At the r2SCAN+D4 level, a SiSe(100) slab (Pnma, orthorhombic) shows a surface energy of 0.39 J/m2.
At the r²SCAN level, the (201) surface of Ca2Pd6Sb (C2/m) shows a surface energy of 1.09 J/m2.
At the r²SCAN level, the (103) surface of Cd2SnSiP4 (I-4) (remark: may be polar) shows a surface energy of 0.84 J/m2.
At the r²SCAN level, a Ho$_{2}$RuIr$_{3}$(11$\bar{2}$2) slab (P6$_{3}$/mmc, hexagonal) shows a surface energy of 2.17 J/m2.